Computed values

compound & space group & theory & electric field gradient (EFG) V$_{zz}$ at indium nuclei [×10²¹ V/m²] & electric field gradient asymmetry η at the indium nucleus & magnitude of e²qQ/h at the In site [MHz] & In NQR frequency ν$_{NQR}$ (highest line) [MHz] \\
\hline
Mn$_3$Ni$_{12}$In & P4/mmm & r2SCAN & 1.10 & 0.00 & 20.5 & 3.41 \\